DFT results

Calculations on the decomposition of adsorbed SiHCl₂ to adsorbed SiHCl and adsorbed Cl on silicon-terminated TiSi(210) (indexed with b < c < a) with r²SCAN+rVV10//rev-vdW-DF2 (remark: not checked against measurements) yield a reaction energy at infinite separation of the adsorbed species of -0.05 eV.
With PBE0-D3(BJ)//ωB97X-D3(BJ), we obtain for the gas-phase dissociation MoO2Cl(NEt2) → MoOCl(NEt2) + O (remark: not checked against measurements; a ground state's spin is unsure) a BDE(0 K) of 6.34 eV.
With PBEsol, we obtain for Te-doped tetragonal HfO₂ (P42/nmc) with 6.25% of the cation sites substituted (fully relaxed, single Hf₃₀Te₂O₆₄ SQS) (remark: not checked against measurements; the tetragonal cell is distorted, and is tetragonal only on average) a smallest of the three pseudocubic lattice parameters of 5.078 Å, a bpc (apc ≤ bpc ≤ cpc) of 5.086 Å and a pseudocubic long-axis length of 5.193 Å.
With B2GP-PLYP-D3(BJ)//ωB97X-D3(BJ), we obtain for the gas-phase dissociation EtCpH → C5H5 (SMILES [C]1=CC=CC1) + C2H5 (parent molecule: 1-ethylcyclopentadiene) (remark: not checked against measurements) a BDE(0 K) of 4.52 eV.